G0W0 with spin-orbit coupling run on K2Ag2GeS4 (Fddd) finished: calculated energy band gap = 3.21 eV
DFT (r2SCAN) run on Hf8Ti24N32Cl (Amm2), no spin finished: mean atomic volume = 10.3 Å3/atom
DFT (r2SCAN) run on Si2BAs (I-42d), (111) surface (remark: may be polar) finished: surface energy σ = 1.62 J m-2
r²SCAN+rVV10 run on cobalt thorium chloride (CoThCl) (R-3m) finished: net spin moment = 0.00 μB per atom
r²SCAN+rVV10 run on yttrium zirconium germanide (Y2Zr3Ge4) (Pnma), (100) surface plane finished: work function Φ = 3.42 eV
r²SCAN+rVV10 run on Ba-Au-Sn compound Ba2Au3Sn (Pmm2) finished: shear modulus μ = 21 GPa, modulus of elasticity = 55 GPa
r²SCAN with independent particles and HSE06's gap, where absorption reaches 1 per μm run on Cu16Cd7ZnSi8S32 (Cm), gap: HSE06, wavelength: 589, thickness: 500 finished: photon energy at α = 1 × 10⁴ cm⁻¹ = 2.57 eV
r²SCAN+rVV10 run on rhodium molybdenum oxide (Rh2MoO6) (P42/mnm), (110) surface plane finished: work function Φ = 5.87 eV
r²SCAN+rVV10 run on MgBeSn2As4 (I-4) finished: area fraction of {001} facets in the Wulff shape = 4.3 %
DFT (r2SCAN) run on Cu2O(SO4) (C2/m) finished: ΔEf = -1.09 eV atom⁻¹; vs lab value: formation enthalpy = -1.213 eV/atom (single crystal, 298 K)
DFT (r2SCAN) run on copper iridium oxide (CuIrO4) (Cmmm) finished: density of states at the Fermi level = 0.302 per eV per atom
DFT (r2SCAN) run on gallium bismuth arsenide (Ga8BiAs7) (F-43m) finished: density = 5.63 g/cm^3, formation energy ΔEcp relative to the most competing phases = 37 meV/atom, atomization energy per atom = 3.18 eV atom⁻¹
rev-vdW-DF2 run on aluminum selenide (AlSe) (R-3m) finished: net spin moment = 0.00 μB per atom
r²SCAN+rVV10 run on Hf-Ga compound Hf5Ga3 (P63/mcm) (remark: the magnetic order is undecided) finished: net spin moment = 0.10 μB per atom
DFT (r2SCAN) run on Na-Mg-Sn compound Na2MgSn (P63/mmc) finished: shear modulus μ = 21 GPa, modulus of elasticity = 50 GPa
DFT (r2SCAN) run on Li2BaMg(PO4)2 (P-3) finished: density = 3.91 g/cm^3, formation energy ΔEcp relative to the most competing phases = 0 meV/atom, atomization energy per atom = 5.44 eV atom⁻¹
r²SCAN+U run on titanium vanadium oxide (TiV2O7) (Pa-3) finished: net spin moment = 0.00 μB per atom
DFT (r2SCAN) run on Zn2V2O7 (P-1), neutral O vacancy finished: change in net spin moment caused by a single vacancy = 2 Bohr magnetons
the study of a defect (r²SCAN+rVV10, against HSE06's band edges) run on ordered Sn0.125Ge0.875Te (R3m), interstitial N atom (N_i) finished: mid-gap defect formation energy in the most favourable chemical-potential limit = 2.34 eV, ΔEf of the interstitial (EF at mid-gap, μ of the pure element) = 1.31 eV
G₀W₀@r²SCAN run on zirconium tin oxide (ZrSn2O6) (P-31m), start: r²SCAN finished: lowest direct Eg^QP (G0W0 from r2SCAN) = 5.51 eV, difference between the direct and fundamental band gaps (G0W0 from r2SCAN) = 0.00 eV
hybrid DFT (HSE06) run on Ba6Al2O8(O2) (I4/m) finished: calculated smallest valence-to-conduction band separation at the same k-point = 4.00 eV
r²SCAN+U run on barium ruthenium oxide (Ba3Ru2O7) (I4/mmm) finished: mean atomic volume = 14.4 Å3/atom
DFT (r2SCAN) run on Mg2TeO5 (C2/c) finished: ΔEf = -2.12 eV atom⁻¹
DFT (r2SCAN) run on ordered Hg0.5Zn0.5Se (R3m) finished: ΔEf = -0.52 eV atom⁻¹